HSE gives Hf2TiZr6Ag3 [Cmmm] (+3% biaxial strain in the (001) plane, other dimensions held) a density of electronic states g(E) within roughly 0.4 eV on either side of the Fermi level of 0.732 states/eV per atom, a strain energy of 24.51 meV/atom and a mean biaxial stress (tension positive) of 5.914 GPa.
HSE predicts that AuCu4 [I4/m] has a ΔHf of -0.05 eV atom⁻¹.
GGA-PBEsol gives Sr2AlNbO6 [Fm-3m] (-0.8% uniaxial strain along [110]) (remark: without LO-TO splitting) a maximum zone-center phonon frequency (no LO-TO splitting) of 844 cm^-1.
PET-MAD-S 1.6 (machine-learned potential) predicts that Li2InAlSe4 [I-42m] has a ΔHf of -1.15 eV atom⁻¹.
optB88-vdW gives SrYSi4 [I-4m2] an atomic volume of 21.3 Å^3/atom.
rVV10 gives Ga2 Se1 Te2 [R-3m] a ΔHf of -0.20 eV atom⁻¹.
PET-OMat-S (machine-learned potential) gives V3C [Cmcm] a frequency of the lowest Γ-point optical mode (negative values denote imaginary frequencies) of 192.7 cm^-1.
r²SCAN predicts that ordered MgSe0.5Te0.5 [P3m1] (-1.5% biaxial strain in (0001), no Poisson relaxation) has a mean nearest-neighbour (NN) spacing of 2.607 Å, a min. Te–1NN distance of 2.720 Å and a distance from Te to its farthest first-shell neighbor of 2.778 Å.
r²SCAN gives Ti3C2 [R-3c] (on the lattice of Mo3C2) a density of electronic states g(E) within roughly 0.2 eV on either side of the Fermi level of 0.573 states/eV per atom.
LDA predicts that Ru1 Ta2 W1 [Fm-3m] has an atomic volume of 15.6 Å^3/atom.
LDA gives SiSn [P63mc] (-1% biaxial strain in the (0001) plane) a strain energy of 2.535 meV/atom and a mean biaxial stress (tension positive) of -1.533 GPa.
MACE-MPA-0 (machine-learned potential) gives Cu2 In1 Pt1 [P4/mmm] a GH of 50.08 GPa, a Hill Young's modulus EH of 133.9 GPa, an elastic tensor component C11 of 185.6 GPa, an elastic tensor component C12 of 126.3 GPa, an elastic tensor component C13 of 109.8 GPa and an elastic tensor component C33 of 175.0 GPa.
r²SCAN gives Sn5Ge4Si3 [P3m1] a cell length a of 4.212 Å, a lattice constant c of 21.04 Å, a crystal density of 4.975 g/cc and a mean nearest-neighbour (NN) spacing of 2.561 Å.
HSE gives Zn2Si [Fm-3m] (+2% biaxial strain in the (001) plane, other dimensions held) a frequency of the lowest Γ-point optical mode (negative values denote imaginary frequencies) of 125.7 cm^-1.
GGA-PBEsol predicts that Ir2 La1 Ti2 [I4/mmm] has a ΔHf of -0.75 eV atom⁻¹.
N12 predicts that rock-salt SrO [Fm-3m] (+2.4% shear strain between [001] and [110]) has a strain energy of 1.715 meV/atom and a shear stress σs of 1.369 GPa.